crystal, space group, case, functional, maximum S²σ/τ at 300 K [×10¹⁰ W/(m K² s)], maximum S²σ/τ at 600 K [×10¹⁰ W/(m K² s)], maximum S²σ/τ at 900 K [×10¹⁰ W/(m K² s)]
Ruddlesden-Popper Ba₄Zr₃S₁₀, I4/mmm, p-type conduction, HSE06 + SOC, 15, 28, 41